Simulation summary

* Hf3Ni8Cu (space group R3m): r²SCAN average QTAIM charge of Hf 1.57 e, average QTAIM charge of Ni -0.57 e, average QTAIM charge of Cu -0.18 e